TiSnS3Se (space group P3m1), Zr(Ti) (next to 3 S and 3 Se), 1/6 substitution / rVV10 / calculated electronic gap between occupied and empty levels: 0.043 eV
SnSi2Ge3 (space group P3m1), neutral Sn vacancy (site 1 of 2), 36-atom cell / PBE / calculated electronic gap between occupied and empty levels: 0.000 eV
SnSi3Ge4 (space group Amm2), under -2.4% of biaxial strain in the (010) plane ({110} on the underlying cubic axes) / revTPSS / calculated electronic gap between occupied and empty levels: 0.000 eV
alpha-quartz GeO2 (space group P3_221), V(Ge)^×, 27-atom supercell / HSE06@PBE / calculated electronic gap between occupied and empty levels: 2.072 eV / total spin magnetic moment of the cell: 4 μB / largest on-site spin moment: 0.613 μB
InBPSb (space group R3m), V(P)^×, 28-atom supercell / PBE / calculated electronic gap between occupied and empty levels: 0.000 eV
SnSi5Ge6 (space group P3m1), V(Ge)^× (site 1 of 6), 36-atom supercell / PBEsol (remark: doubtful: the moment doesn't fit the electron count, so bands are partly filled on this k-mesh) / calculated electronic gap between occupied and empty levels: 0.000 eV
RhCo3Si4 (space group R3), As(Si) (next to 6 Co, 1 Rh and 6 Si), 1/16 substitution / PBE / calculated electronic gap between occupied and empty levels: 0.000 eV
MgCr2S4 (space group Fd-3m), Pd(Cr), with 12.5% palladium / LAK / calculated electronic gap between occupied and empty levels: 0.048 eV
In5AlP4As2 (space group Cm), Pb substituting for In (site 5 of 5), 1 in 15 / PBE+D3(BJ) / calculated electronic gap between occupied and empty levels: 0.000 eV
Pb4SeS3 (space group Pm-3m), neutral Se-on-S antisite, 32-atom cell / LDA / calculated electronic gap between occupied and empty levels: 0.070 eV
ordered In0.5Ga0.5N (space group P3m1) / LDA / calculated electronic gap between occupied and empty levels: 0.135 eV
Nb6AsP5 (space group Cm), Zr(Nb) (site 4 of 6), 1/18 substitution / PBE / calculated electronic gap between occupied and empty levels: 0.000 eV
ordered CdSe0.5Te0.5 (space group R3m), Au(Cd) (next to 1 Se and 3 Te), 1/14 substitution / LDA / calculated electronic gap between occupied and empty levels: 0.000 eV
SnGeSiN4 (space group Pm), vanadium replacing Sn (site 1 of 2), 1/4 substitution / HSEsol / calculated electronic gap between occupied and empty levels: 2.087 eV / total spin magnetic moment of the cell: 1 μB / largest on-site spin moment: 0.727 μB
Al4TeSeS2 (space group P3m1) / PBEsol+D3 / calculated electronic gap between occupied and empty levels: 0.157 eV
ordered WSSe0.5Te0.5 (space group P3m1), Nb(W) (next to 3 S and 3 Te), 1/8 substitution / LDA / calculated electronic gap between occupied and empty levels: 0.000 eV
Hf3SSe5 (space group P3m1), H(i)^×, 36-atom supercell / PBE (remark: doubtful: the moment doesn't fit the electron count, so bands are partly filled on this k-mesh) / calculated electronic gap between occupied and empty levels: 0.000 eV
ordered MoSe0.25Te1.75 (space group P3m1), Sb(Te) (site 6 of 7), with 4.76% antimony / LDA / calculated electronic gap between occupied and empty levels: 0.000 eV
YGa2N3 (space group P3m1), V(Ga)^× (site 1 of 2), 24-atom supercell / HSE06 / calculated electronic gap between occupied and empty levels: 1.259 eV / total spin magnetic moment of the cell: 3 μB / largest on-site spin moment: 0.645 μB
HgZn2S2Se (space group P3m1) / WC / calculated electronic gap between occupied and empty levels: 0.000 eV
Si6Ge5Sn (space group P3m1) / GFN1-xTB (tight binding) / calculated electronic gap between occupied and empty levels: 0.019 eV
NaCdSb (space group Pnma) / LDA / calculated electronic gap between occupied and empty levels: 0.081 eV
Cd4STe2Se (space group Pmm2), Ag substituting for Cd (next to 2 Se and 2 Te), 12.5% Ag / LDA / calculated electronic gap between occupied and empty levels: 0.000 eV
TiMoSeTe3 (space group P3m1), V(Ti)^×, 24-atom supercell / rev-vdW-DF2 / calculated electronic gap between occupied and empty levels: 0.000 eV